α-cristobalite SiO$_{2}$(101) slab bearing 4.9 single silanols (≡Si-OH) per square nanometer of surface, those unreacted O-H bonds that were held in place (4 per cell) around the step O-HfI3* + H → O-HfI2* + HI (earlier: HfI4 binds at O-H and loses I as HI), cell area 1.6 nm² | finite-field PBEsol (remark: not checked against measurements; the product may have lower forms; each bond is taken as a local mode) | summed IR stretch intensity (after the step, E ⊥ surface) 32 km/mol